| Crystal | Space group | Case | Method | Work function [eV] |
|---|---|---|---|---|
| NiCuAl₂ | No. 123 | (110) facet, 4.1 Å film | DFT-PBE | 4.62 |
| V₂CB | No. 123 | (110) facet, 4.2 Å film | DFT-PBE | 4.54 |
| CoNiAl₂ | No. 123 | (110) facet, 5.9 Å film | DFT (r2SCAN) | 4.87 |
| MnCoB4 | Pmm2 | (110) surface, 7.1 Å film | DFT (LDA) | 5.34 |
| AuGa₂ | - | thin film exposing the (111) face, about 7 Å thick, with Ge for the outermost Ga | DFT-PBE | 4.45 |
| CoPtNi | No. 44 | (010) facet, 5.4 Å film | DFT-PBEsol | 5.02 |
| WSn₂ | No. 180 | (0001) facet, 12.5 Å film | WC | 4.28 |
| Ba₃Al₂Si₂ | - | thin film exposing the (010) face, about 10 Å thick, with La for the outermost Ba | DFT (r2SCAN) | 3.03 |
| CoPd | No. 166 | (101̄0) facet, 5.4 Å film | r²SCAN+rVV10 | 4.63 |
| BiTaSe₄ | No. 8 | freestanding sheet, 1 layer | PBE+D3(BJ) | 5.34 |
| ZrTi5N6 | C2/m | (010) surface, 9.2 Å film | r²SCAN+rVV10 | 3.17 |
| TiSi₂ | - | thin film exposing the (001) face, about 8 Å thick, with Hf for the outermost Ti | DFT-PBEsol | 3.66 |